Simulation summary

[r2SCAN] Tb2Pd2Pb (P4/mbm) (remark: without LO-TO splitting): highest phonon wavenumber at q = 0 (without LO–TO splitting) = 164 cm-1
[r²SCAN+U] CuCoFeF6 (P42nm): F_vib including zero-point energy at 50 K = 47 meV per atom, F_vib including zero-point energy at 100 K = 45 meV per atom, F_vib including zero-point energy at 200 K = 33 meV per atom, F_vib including zero-point energy at 298 K = 11 meV per atom, F_vib including zero-point energy at 600 K = -94 meV per atom, F_vib including zero-point energy at 1000 K = -292 meV per atom